LDA gives a (0001)-cut slab of RhPd (film thickness ca. 9 Å, {0001} surface in the underlying hexagonal setting) an electronic density of states near the Fermi level (within about 0.2 eV) of 1.726 states/eV per atom.

r2SCAN+D3(BJ) gives In$_4$Ga$_2$B$_2$As$_7$N in Cm (dopant pair: middle) (remark: doubtful: the reference from which the result counts may be unsound) an energy of the pair relative to the two isolated defects of -1.299 eV.

HSE06 predicts that InAl$_4$As$_3$Sb$_2$ (010) in Imm2 (film thickness 6.3 Å) has a specific surface energy of 0.70 J m-2.

r2SCAN+D3(BJ) predicts that a two-dimensional crystal of BiSb$_3$SeTe$_5$ in Cm (1-layer) has a cleavage energy E$_{cl}$ of 0.32 J m-2.

HSE06 predicts that LaSeCl in Pnma has a cell volume per atom of 25.2 Å^3/atom.

r²SCAN gives the (010) surface of YSc2CuAl3Ge2 in Amm2 (11.8 Å film) a specific surface energy of 1.22 J m-2.

HSE12s gives Si substituting for O (site 1 of 3) in Ta2O5 in Pmmn (10% Si) (remark: doubtful) a total spin magnetic moment of the cell of 0.375 μ_B and a max. atomic spin moment m$_s$ of 0.088 μ_B.

r²SCAN gives the point defect Ir$_{Pd}$ in Mg$_2$PdO$_4$ in Cmmm (1 in every 4 substituted) a substitution energy of -0.23 eV.